DFT results

When Ag1 Fr3 Na2 P1 Sb1 (R3m) is calculated with r2SCAN meta-GGA, the E_form is -0.3 eV per atom. When PbZn4S5 (I4/mmm) is calculated with vdW-DF, the E_form is -0.6 eV per atom. When Al1 Li1 Pd1 Zr1 (P-43m) is calculated with r2SCAN+rVV10 (remark: doubtful: it includes the strain energy of another functional's geometry), the E_form is -0.5 eV per atom. When Ti2RuNi2Si5 (P4/mmm) is calculated with HSE06 hybrid DFT (remark: doubtful: it includes the strain energy of another functional's geometry), the E_form is -0.5 eV per atom. We ran RPA@r2SCAN on C2 Mo1 Ti2 (P-6m2) and found that its E_form is -0.5 eV per atom. We ran GGA-PBEsol on Ag1 Sc1 Se2 (C2/m) and found that its E_form is -1.1 eV per atom. We ran RPA@r2SCAN on V6C3N (R3) and found that its E_form is -0.6 eV per atom. We ran r2SCAN+D3(BJ) on C4H9P7 (P21/m) and found that its E_form is 0.2 eV per atom. When ZnPo (F-43m) is calculated with optB88-vdW, the E_form is -0.3 eV per atom. We ran r2SCAN meta-GGA on Fe1 Ge2 Mg1 Zr1 (C2/m) and found that its E_form is -0.3 eV per atom. We ran HSE06 hybrid DFT on Cu2 O3 Sr1 (Cmmm) (remark: doubtful: it includes the strain energy of another functional's geometry) and found that its E_form is -1.2 eV per atom. When La4Cd4SiGe3 (C2) is calculated with GGA-PBEsol, the E_form is -0.6 eV per atom. When Mo1 S2 Te2 W1 (P-6m2) is calculated with DFT-LDA (remark: doubtful: it includes the strain energy of another functional's geometry), the E_form is -0.6 eV per atom. When Au3 Ni4 (I4/mmm) (magnetic ordering: ferromagnetic) is calculated with HSE06 hybrid DFT (remark: doubtful: it includes the strain energy of another functional's geometry), the E_form is 0.0 eV per atom. When Mn1 Ta4 (I4/m) is calculated with RPA@r2SCAN, the E_form is -0.1 eV per atom. When C4 Mg1 O4 (I41/amd) is calculated with MS0 (remark: doubtful: it includes the strain energy of another functional's geometry), the E_form is -1.0 eV per atom.